Calculated properties

| Crystal | Symmetry | Functional | Remark | Energy of mixing from Rb2Al2As2O and K2Al2As2O in the C2/m structure [meV/atom] |
|---|---|---|---|---|
| triclinic Al2RbKAs2O | P-1, no. 2 | CAM-B3LYP | doubtful: it includes the strain energy of another functional's geometry | 2.535 |
| triclinic Al4RbK3As4O2 | P1, no. 1 | mBEEF | doubtful: it includes the strain energy of another functional's geometry | 2.358 |